K₂ZrTiO₆ (#8), 1 + 1 superlattice by MACE-MPA-0 (machine-learned potential) => formation energy -2.50 eV/atom
Ag2SnP2 (P-3m1) by SevenNet-0 (machine-learned potential) => formation energy 0.10 eV/atom
TaNbS4 (P-3m1), 1 + 1 superlattice by r²SCAN (remark: doubtful: it includes the strain energy of another functional's geometry) => formation energy -1.19 eV/atom
HfMn₂As₂ (#139) by vdW-DF-cx (remark: doubtful: it includes the strain energy of another functional's geometry) => formation energy -0.21 eV/atom
TaNb2WGa2 (P4mm), 2 + 2 superlattice by r2SCAN+rVV10 (remark: doubtful: it includes the strain energy of another functional's geometry) => formation energy -0.15 eV/atom
Pt₂Co₃Cu₃ (#166), 1 + 1 superlattice by vdW-DF-cx (remark: doubtful: it includes the strain energy of another functional's geometry) => formation energy 0.03 eV/atom
Ti₂ZnCdMg₄ (#123), 1 + 1 superlattice by SevenNet-0 (machine-learned potential) (remark: not the ground state) => formation energy 0.07 eV/atom
TaNbSe₂S₂ (#8), 1 + 1 superlattice by r2SCAN+D3(BJ) => formation energy -1.09 eV/atom
AgInSeS (Pc), 2 + 2 superlattice by HSE06 (remark: doubtful: it includes the strain energy of another functional's geometry) => formation energy -0.44 eV/atom
HfZrTi2Te8 (P21/m), 2 + 2 superlattice by vdW-DF2 (remark: doubtful: it includes the strain energy of another functional's geometry) => formation energy -0.70 eV/atom
MgIr₂Sn₂ (#59) by r²SCAN => formation energy -0.39 eV/atom
Ir₂GaSn (#187) by SCAN+rVV10 => formation energy -0.20 eV/atom
HfTiW₄N₂ (#99), 1 + 1 superlattice by TPSS (remark: doubtful: it includes the strain energy of another functional's geometry) => formation energy -0.80 eV/atom
Hf2CuPd (Pmm2), 3 + 3 superlattice by HSE06 => formation energy -0.46 eV/atom
La₂Y₂GePTe₂ (#35), 2 + 2 superlattice by PBEsol => formation energy -1.35 eV/atom
Ti3V3MoFe (R3), 1 + 1 superlattice by LAK (remark: doubtful: it includes the strain energy of another functional's geometry) => formation energy 0.21 eV/atom
Ti₂TaVN₂ (#99) by LDA (remark: doubtful: it includes the strain energy of another functional's geometry) => formation energy -1.38 eV/atom
Ni₅CuIn₂ (#166) by HSE06 => formation energy -0.04 eV/atom
TaVIr₂ (#123), 1 + 1 superlattice by AM05 (remark: doubtful: it includes the strain energy of another functional's geometry) => formation energy -0.53 eV/atom
ZrTiMn2Co2 (Imm2), 1 + 1 superlattice by PBEsol => formation energy -0.31 eV/atom
Ca₂MgBeSb₂H₂ (#156), 2 + 2 superlattice by TM => formation energy -0.55 eV/atom
IrGeP (Pmn21) by WC => formation energy -0.54 eV/atom
CdSiO₃ (#221) by RPA@r2SCAN => formation energy -2.07 eV/atom; vs expt.: CdSiO3 (phase not stated): formation enthalpy -271.06 kcal/mol, or -2.3509 eV/atom (298 K)
NdPt2Si2 (I4/mmm) by PBEsol => formation energy -1.04 eV/atom
Cu₂AlGaO₄ (#187), 2 + 2 superlattice by MACE-MPA-0 (machine-learned potential) => formation energy -1.83 eV/atom
Sr2CaMgPb2 (Pmc21), 1 + 1 superlattice by r²SCAN => formation energy -0.68 eV/atom
Pb₅SnSe₆ (#123) by optPBE-vdW => formation energy -0.58 eV/atom
TaPtSe₄ (#164), 2 + 2 superlattice by HSE06+D3(BJ) (remark: doubtful: it includes the strain energy of another functional's geometry) => formation energy -0.62 eV/atom
Nb₃Ti₂Mo₂ (#166) by PET-OMat-S (machine-learned potential) => formation energy -0.05 eV/atom
chalcopyrite-type CuPN₂ by PBEsol (remark: doubtful: two programs disagree under PBEsol) => formation energy -0.32 eV/atom
BaCaAu₆Ga₂ (#99), 2 + 2 superlattice by OFR2 (remark: doubtful: it includes the strain energy of another functional's geometry) => formation energy -0.53 eV/atom
Zn₂C (#225) by r²SCAN => formation energy 0.60 eV/atom